Compound & Symmetry & Functional & Remark & Result \\
\hline
Ta2MoN3 & P-62m & MACE-MPA-0 (machine-learned potential) & - & elastic modulus C$_{11}$ 267.5 GPa; elastic modulus C$_{12}$ 391.8 GPa; elastic modulus C$_{13}$ 220.1 GPa; elastic modulus C$_{33}$ 410.4 GPa; elastic modulus C$_{44}$ 76.02 GPa \\
AuZnAs & F-43m & PET-OMat-S (machine-learned potential) & doubtful: the cell is unstable against strain in DFT & elastic modulus C$_{11}$ 61.80 GPa; elastic modulus C$_{12}$ 82.82 GPa; elastic modulus C$_{44}$ -516.0 GPa \\
Cd$_{2}$ZnGe & F-43m & PET-OMat-S (machine-learned potential) & doubtful: the cell is unstable against strain in DFT & elastic modulus C$_{11}$ 48.58 GPa; elastic modulus C$_{12}$ 61.82 GPa; elastic modulus C$_{44}$ -41.75 GPa \\
IrAgCu$_{2}$ & P4/mmm & MACE-MPA-0 (machine-learned potential) & - & elastic modulus C$_{11}$ 279.1 GPa; elastic modulus C$_{12}$ 46.47 GPa; elastic modulus C$_{13}$ 152.1 GPa; elastic modulus C$_{33}$ 251.7 GPa; elastic modulus C$_{44}$ 87.43 GPa \\
lanthanum disilicide (LaSi$_{2}$) & I4/mmm & PBE & doubtful: the cell is unstable against strain in DFT & elastic modulus C$_{11}$ 80.75 GPa; elastic modulus C$_{12}$ 44.01 GPa; elastic modulus C$_{13}$ 4.79 GPa; elastic modulus C$_{33}$ 217.1 GPa; elastic modulus C$_{44}$ -21.75 GPa \\
GaCuS$_{2}$ & P3m1 & PET-OMAD-S (machine-learned potential) & doubtful: the cell is unstable against strain in DFT & elastic modulus C$_{11}$ 53.87 GPa; elastic modulus C$_{12}$ 132.2 GPa; elastic modulus C$_{13}$ 64.33 GPa; elastic modulus C$_{33}$ 174.3 GPa; elastic modulus C$_{44}$ -8.52 GPa \\
NaHgF$_{2}$ & R-3m & SevenNet-l3i5 (machine-learned potential) & doubtful: it relaxed to a cell whose proportions differ from the given one's by over 8% & elastic modulus C$_{11}$ 31.09 GPa; elastic modulus C$_{12}$ 18.98 GPa; elastic modulus C$_{13}$ 29.07 GPa; elastic modulus C$_{33}$ 77.29 GPa; elastic modulus C$_{44}$ -0.13 GPa \\
Pd$_{2}$AgSn & P-6m2 & PET-OMat-S (machine-learned potential) & - & elastic modulus C$_{11}$ 99.08 GPa; elastic modulus C$_{12}$ 103.8 GPa; elastic modulus C$_{13}$ 80.61 GPa; elastic modulus C$_{33}$ 141.6 GPa; elastic modulus C$_{44}$ 47.01 GPa \\